DFT results

BLYP gives Ti2BiAlO6 [P4/mmm] (remark: doubtful: it includes the strain energy of another functional's geometry) an enthalpy of formation of -2.19 eV/atom.
GGA-PBE predicts that SnCuPF [P4/mmm] has an enthalpy of formation of -0.66 eV/atom.
SevenNet-0 (machine-learned potential) gives CuLaC$_2$O$_6$ [R-3] an enthalpy of formation of -1.81 eV/atom.
PET-OMat-S (machine-learned potential) gives TiCr$_3$N$_4$ [Pm-3m] (remark: not the ground state) an enthalpy of formation of -0.78 eV/atom.
r²SCAN gives MgNiPCl [I-4m2] (remark: doubtful: it includes the strain energy of another functional's geometry) an enthalpy of formation of -0.55 eV/atom.
GGA-PBEsol gives MnIr$_2$Au [Pmm2] (remark: not the ground state; doubtful: it includes the strain energy of another functional's geometry) an enthalpy of formation of 0.15 eV/atom.
GGA-PBE gives V4Ni8CuB2 [I-42m] an enthalpy of formation of 0.05 eV/atom.
r²SCAN gives CsLiMoO4 [F-43m] an enthalpy of formation of -2.32 eV/atom.
GGA-PBEsol predicts that a sheet of ZrI$_2$ has an enthalpy of formation of -1.15 eV/atom.
MACE-MPA-0 (machine-learned potential) gives Ba2Sc4HfZrO12 [Pm] an enthalpy of formation of -3.41 eV/atom.
As measured, GaP (F-43m) has a formation enthalpy of -102.5 kJ/mol (zincblende, 300 K). RPBE gives zinc-blende GaP [F-43m] an enthalpy of formation of -0.41 eV/atom.
r²SCAN gives PbSrSn$_2$O$_6$ [Pmm2] an enthalpy of formation of -2.01 eV/atom.
Experimentally, BaTiO3 (P4mm) has a formation enthalpy of -394.8 kcal/mol, or -3.424 eV/atom. GGA-PBEsol gives tetragonal perovskite BaTiO$_3$ an enthalpy of formation of -3.23 eV/atom.
MACE-MPA-0 (machine-learned potential) predicts that Mo$_4$AlS$_8$ [F-43m] has an enthalpy of formation of -0.85 eV/atom.
GGA-PBEsol gives IrNiGeSi [Pm] an enthalpy of formation of -0.50 eV/atom.
GGA-PBEsol predicts that MgZnO2 [P3m1] (remark: doubtful: it includes the strain energy of another functional's geometry) has an enthalpy of formation of -2.05 eV/atom.
revPBE predicts that NaBa$_2$LaTi$_4$O$_{12}$ [P4/mmm] (remark: doubtful: it includes the strain energy of another functional's geometry) has an enthalpy of formation of -2.86 eV/atom.
DFT-LDA gives NbPtS$_2$Se$_2$ [P3m1] (remark: doubtful: it includes the strain energy of another functional's geometry) an enthalpy of formation of -0.71 eV/atom.
r²SCAN gives TaNb$_2$W$_3$ [C2/m] an enthalpy of formation of -0.07 eV/atom.
PET-OMAD-S (machine-learned potential) predicts that SiGe$_2$ [P3m1] has an enthalpy of formation of 0.01 eV/atom.
GGA-PBEsol gives TaTe$_2$ [P6$_3$/mmc] (remark: doubtful: it includes the strain energy of another functional's geometry) an enthalpy of formation of -0.35 eV/atom.
GGA-PBEsol gives CdZn$_2$In$_2$O$_6$ [R3m] (remark: doubtful: it includes the strain energy of another functional's geometry) an enthalpy of formation of -1.41 eV/atom.
optB88-vdW gives BiVAs$_2$Br$_2$ [Pmm2] an enthalpy of formation of -0.44 eV/atom.
GGA-PBE predicts that Li4PbSiP4 [Amm2] (remark: doubtful: it includes the strain energy of another functional's geometry) has an enthalpy of formation of -0.12 eV/atom.
vdW-DF-cx gives BaMgGe [F-43m] an enthalpy of formation of -0.44 eV/atom.
MACE-MPA-0 (machine-learned potential) predicts that ReSTe [P-6m2] (remark: doubtful: it includes the strain energy of another functional's geometry) has an enthalpy of formation of 0.01 eV/atom.
PBE+D3(BJ) gives ZrSSe [C2/m] an enthalpy of formation of -1.52 eV/atom.
GGA-PBEsol gives Zr$_3$Si$_2$O$_{10}$ [C2/m] an enthalpy of formation of -3.05 eV/atom.
r²SCAN gives Ba$_2$Mn$_2$As$_2$O [P6$_3$/mmc] (remark: not the ground state) an enthalpy of formation of -1.44 eV/atom.
PBE+U gives EuSm2Se4 [I-42d] an enthalpy of formation of -2.20 eV/atom.
GGA-PBEsol predicts that WMoRh$_3$Al$_7$ [P312] (remark: doubtful: it includes the strain energy of another functional's geometry) has an enthalpy of formation of -0.31 eV/atom.
r²SCAN predicts that Rb$_4$ZnHgCl$_8$ [Pm] has an enthalpy of formation of -1.76 eV/atom.